Computed values

[HSE06 + spin-orbit coupling] TaB (space group Cmcm): undoped Seebeck coefficient (a, 300 K) = -11 μV/K, undoped Seebeck coefficient (a, 600 K) = -20 μV/K, undoped Seebeck coefficient (a, 900 K) = -27 μV/K, undoped Seebeck coefficient (b, 300 K) = -16 μV/K, undoped Seebeck coefficient (b, 600 K) = -30 μV/K, undoped Seebeck coefficient (b, 900 K) = -42 μV/K